Simulation summary

Task: estimate the r2SCAN0 result for La<sub>2</sub>Si<sub>3</sub>O<sub>9</sub> in P6<sub>3</sub>/m, #176.
Answer: calculated smallest valence-to-conduction band separation at the same k-point 7.42 eV, ρ 4.18 g/cm³ and formation energy ΔE<sub>cp</sub> relative to the most competing phases 44 meV atom⁻¹